First-principles data

rhombohedral Zr₆V₅BiC₂ (R3m), two solute atoms far from each other by DFT (r2SCAN) → electronic DOS in a window of about ±0.4 eV centered on the Fermi energy 1.114 states/eV per atom, energy of the pair relative to the two isolated defects 0.504 eV
monoclinic Hf₃Zr₂S₉Te (Cm) by HSE06+D3 → mean spacing of neighbouring layers 6.209 Å
chalcopyrite CuBSe₂, W replacing Cu, 1 out of 8 by DFT (PBEsol) → net spin magnetisation per cell 0.976 Bohr magnetons, maximum site-projected spin moment 0.448 Bohr magnetons
monoclinic Ag₃PdZn₂Si₄ (C2) by PET-OMAD-S (machine-learned potential) → cell volume per atom 17 Å3/atom
rhombohedral CuCoS₂ (R3̄m), (112̄0) facet, film 5.0 angstroms in thickness by DFT (PBEsol) → surface energy γ 0.8 J m-2
Ca6ZnAl (C2/m), neutral Ca vacancy (13-fold site), 32-atom cell, from the pure elements by DFT (r2SCAN) → defect formation enthalpy ΔH_f 1.9 eV
Ta₃Cr, slab model of the (110) surface, ca. 9 Å thick by DFT (PBEsol) → lattice parameter along the a axis 4.452 Å, length of lattice vector b 6.476 Å, mean nearest-neighbour distance 2.605 Å, distance between the outermost atomic planes 6.547 Å
tetragonal GaAl₄N₅ (I4̄), (1 0 0) facet, film 3.5 angstroms in thickness by hybrid DFT (HSE06) → mean nearest-neighbour distance 1.802 Å, vertical distance between the film's topmost and bottommost nuclei 2.367 Å, shortest interatomic distance d_min 1.726 Å